We ran rev-vdW-DF2 on the surface reaction Al(N(CH$_3$)$_2$)3(ads) + TiBr$_4$(ads) → Al(N(CH$_3$)$_2$)3Br(ads) + TiBr$_3$(ads) on Al-terminated Al$_3$Ti(110) (remark: this method puts whole depositions too far uphill; the program warned about an electronic state) and found that its reaction energy at infinite separation of the adsorbed species is 0.47 eV.
We ran optB88-vdW//rev-vdW-DF2 on the dissociation of adsorbed Hacac into adsorbed acac and H on Ru(0001) (Hacac: acetylacetone (enol), acac: acetylacetonate) (remark: not checked against measurements) and found that its reaction energy at infinite separation of the adsorbed species is -0.55 eV.
When the surface reaction CHOH* → HCO* + H* on the Si-terminated PtSi(011) surface (axes b < a < c) is calculated with r2SCAN+rVV10//rev-vdW-DF2 (remark: not checked against measurements), the reaction energy at infinite separation of the adsorbed species is -0.91 eV.
When the elementary step CHOH* → CH* + OH* over silicon-terminated ZrSi$_2$(021) indexed with c < a < b is calculated with rev-vdW-DF2 (remark: not checked against measurements), the reaction energy at infinite separation of the adsorbed species is -2.05 eV.
We ran r2SCAN+rVV10 on the reaction ZnEt2 → ZnEt* + Et* (ZnEt2 = diethylzinc) at a full inhibitor layer of aniline (bound by aniline → C6H6N* + ½ H2; 2.6 per nm²), less one molecule per cell, on clean Mo(110) (1.54 nm² surface unit cell) (remark: not checked against measurements) and found that its energy change of reaction from isolated reactants to adsorbed products is -2.46 eV.
When CNH$_2$* → NH$_2$* + C* on Co(0001) is calculated with r2SCAN+rVV10//rev-vdW-DF2 (remark: not checked against measurements), the reaction energy at infinite separation of the adsorbed species is 0.51 eV.
When the reaction Ti(NH2)* → Ti(NH)* + H* on N/Ti-terminated TiN(100) is calculated with r2SCAN+rVV10//rev-vdW-DF2 (remark: this method puts whole depositions too far uphill), the reaction energy at infinite separation of the adsorbed species is 0.59 eV.
When the reaction Mo(CH3NCH2)* → Mo* + CH3NCH2* on Mo/N-terminated β-Mo2N(001) is calculated with optB88-vdW//rev-vdW-DF2 (remark: this method puts whole depositions too far uphill), the reaction energy at infinite separation of the adsorbed species is -0.02 eV.
We ran optB88-vdW//rev-vdW-DF2 on the H-transfer step from adsorbed CH$_3$C(CH$_3$)OH to the Rh(111) surface, CH$_3$C(CH$_3$)OH* → CH$_3$C(CH$_3$)O* + H* (remark: not checked against measurements) and found that its reaction energy at infinite separation of the adsorbed species is -0.24 eV.
When the reaction Ru(chd)(CO)3 → Ru(chd)(CO)2* + CO (Ru(chd)(CO)3 = tricarbonyl(1,3-cyclohexadiene)ruthenium) on amorphous Al2O3 with 7.2 OH per nm² (1.11 nm² cell) is calculated with HSE06-D3(BJ)//r2SCAN+rVV10 (remark: not checked against measurements; one patch of a glass that a learned potential made; other bonds change too; the slab has a lower form), the energy change of reaction from isolated reactants to adsorbed products is -0.07 eV, the reaction energy including product desorption, relative to the separated reactants is 0.20 eV and the energy required to desorb the gaseous product is 0.27 eV.
We ran RPBE//r2SCAN+rVV10 on the reaction O-SiH(NMe2)2* + H2O → O-SiH(NMe2)(OH)* + HNMe2 (co-reactant's ligand exchange; following O-H* + SiH(NMe2)3 → O-SiH(NMe2)2* + HNMe2; the grafted Si is bonded to one O of the surface) on hydroxylated α-cristobalite SiO$_2$(101) with 4.9 single silanols per nm² (surface cell area 1.63 nm²) (remark: not checked against measurements; other bonds change too; the by-product is still bonded) and found that its pre-desorption reaction energy, from separated reactants to adsorbed products is 0.46 eV and its energy of desorption of the gaseous product is -1.15 eV.
We ran rev-vdW-DF2 on the reaction Ti(CH3)CpCl2* + H* → TiCpCl2* + CH4* on Al-terminated γ-TiAl(110) (remark: this method puts whole depositions too far uphill) and found that its reaction energy at infinite separation of the adsorbed species is -0.69 eV.